Task: estimate the DFT (r2SCAN) result for a Zn atom (bonded to 4 O; 3.44 Å from the defect) at interstitial H (charge -1; as H on metal; nearest metals Zn at 1.6 Å, Zn at 1.7 Å, Zn at 3.0 Å, Ga at 3.1 Å and Zn at 3.2 Å) in non-crystalline InGaZnO4 (remark: not checked against measurements; a learned potential made the glass; usually not the lowest form at this charge; without the cell's charged background, about 0.2 eV higher per unit of positive charge; with the core hole its sign may differ).
Answer: Zn 1s XPS binding energy shift (initial-state approximation) referenced to the mean of all Zn sites in the defect-free film 0.32 eV and Zn 1s BE shift (initial state only, same atom, defective minus pristine) 0.06 eV

Q: What does DFT (r2SCAN) give for a Zn atom (bonded to 4 O; 3.51 Å from the defect) at interstitial H (charge -1; as H on metal; nearest metals Zn at 1.7 Å, Zn at 1.8 Å, Zn at 2.6 Å, Zn at 3.3 Å and Zn at 3.3 Å) in amorphous Ga-Zn oxide (Ga:Zn = 1:5) (remark: not checked against measurements; a learned potential made the glass; usually not the lowest form at this charge; without the cell's charged background, about 0.2 eV higher per unit of positive charge; with the core hole its sign may differ)?
A: The Zn 1s XPS binding energy shift (initial-state approximation) referenced to the mean of all Zn sites in the defect-free film is -0.49 eV and the Zn 1s BE shift (initial state only, same atom, defective minus pristine) is -0.03 eV.

Task: estimate the DFT (r2SCAN) result for a Zn atom (bonded to 4 O; 2.72 Å from the defect) at an O vacancy (charge 0; the missing O was bonded to 2 In and 2 Zn; nearest metals Zn at 1.6 Å, In at 2.0 Å, Zn at 2.2 Å, In at 2.6 Å and Zn at 2.7 Å) in amorphous oxide of In and Zn in the atomic ratio 1:3 (remark: not checked against measurements; a learned potential made the glass; it may ionize in a larger cell; with the core hole its sign may differ).
Answer: Zn 1s XPS binding energy shift (initial-state approximation) referenced to the mean of all Zn sites in the defect-free film 0.24 eV and Zn 1s BE shift (initial state only, same atom, defective minus pristine) 0.19 eV

Task: estimate the DFT (r2SCAN) result for a Zn atom (bonded to 4 O; 2.59 Å from the defect) at interstitial H (charge -1; as H on metal; nearest metals In at 1.8 Å, Zn at 2.3 Å, Zn at 2.6 Å, Zn at 2.7 Å and In at 3.2 Å) in amorphous oxide of In and Zn in the atomic ratio 1:1 (remark: not checked against measurements; a learned potential made the glass; usually not the lowest form at this charge; without the cell's charged background, about 0.2 eV higher per unit of positive charge; with the core hole its sign may differ).
Answer: Zn 1s XPS binding energy shift (initial-state approximation) referenced to the mean of all Zn sites in the defect-free film 0.18 eV and Zn 1s BE shift (initial state only, same atom, defective minus pristine) 0.26 eV